Calculated properties

Q: What does hybrid DFT (HSE06) give for the Sc–Ca complex (ScGa–CaGa) in hexagonal gallium nitride (charge q = +1, electron spin 1, symmetry ≈ Cs)?
A: The spin population summed over all Ca atoms is 0.09 electrons, the spin population summed over all Ga atoms is -0.05 electrons, the spin population summed over all N atoms is 1.96 electrons and the spin population summed over all Sc atoms is 0.00 electrons.